Formula, Symmetry, Theory, Width of hyperbolic range [eV], Mean interband ε2 from 800 to 2500 nm
LaY2In, Immm, r2SCAN, 0.00, 33
PdYCa, "I4mm, no. 107", r2SCAN, 0.00, 25
RuMo5Nb6, "Immm, no. 71", r2SCAN, 0.00, 41
Zr9HfMg2, "P4/mmm, no. 123", r2SCAN, 0.00, 58
In5Rh2La4, "P2/m, no. 10", r2SCAN, 0.00, 42
La2Mg3Ag2, C2/m, r2SCAN, 0.00, 43
CoCeGe, "P4/nmm, no. 129", r2SCAN, 0.00, 28
Ca2Pd3Sb2, C2/m, r2SCAN, 0.00, 24
Fe, Cmcm, r2SCAN, 0.00, 14
Ti2PdCuGa2, P-6m2, r2SCAN, 0.00, 26
Mo3W2Nb, "Imma, no. 74", r2SCAN, 0.00, 29
Al4Ag4Sc3, "Immm, no. 71", r2SCAN, 0.00, 37
Ga2Pd4Ca, "P42/mnm, no. 136", r2SCAN, 0.00, 34
Nb5TaC6, "C2/m, no. 12", r2SCAN, 0.00, 17
Zn2Pd3Sc2, "C2/m, no. 12", r2SCAN, 0.00, 34
PdAgZn4, C2/m, r2SCAN, 0.00, 25
RhNb, "P2/m, no. 10", r2SCAN, 0.00, 53
Ga2IrRhBa, "I-4m2, no. 119", r2SCAN, 0.00, 34
AlRhNb, "P63/mmc, no. 194", r2SCAN, 0.00, 42
Rh2YCa, "P4/mmm, no. 123", r2SCAN, 0.00, 25
Hf6AuSb2, P-62m, r2SCAN, 0.11, 27
Ga2Pd2Mg, "C2/c, no. 15", r2SCAN, 0.00, 49
ZnPdRh2Sc4, "R-3m, no. 166", r2SCAN, 0.00, 31
Rh6Mg5Ge, "Immm, no. 71", r2SCAN, 0.00, 24